DFT (r2SCAN) gives the fcc Au(111) / fcc Rh(111) interface (listed from the bottom up, matched at 13:16 surface cells, strained by up to 1.1%, each crystal's close-packed rows turned from the last one's by 14°) (remark: an idealized interface) a Q_Bader/A of the lower Au of -0.8 e/nm² and a Q_Bader/A of the upper Rh of 0.8 e/nm².